At the r²SCAN level, NbScO$_{4}$ (space group P$\bar{4}$m2) shows an average volume per atom of 10.6 Å³ per atom.
According to WC, Mg₆AuCu (space group P4/mmm) (remark: doubtful: it includes the strain energy of another functional's geometry) has a formation energy per atom of -0.16 eV atom⁻¹.